compound & space group & system & functional & remark & change in relaxed work of separation per Y atom (bulk-to-surface segregation energy, negative if embrittling) [eV] & relative change in relaxed work of separation with respect to the pure crystal [%] \\
\hline
aluminum & Fm-3m & cleavage fracture on a (111) plane decorated with Y_Al substitutional defects, 3.63 Y atoms/nm² (1 per 4 primitive surface cells), charge-neutral supercell, cleaved between atomic layers 2.30 Å apart & r2SCAN & this method missed its lab check & -0.48 & -14.9 \\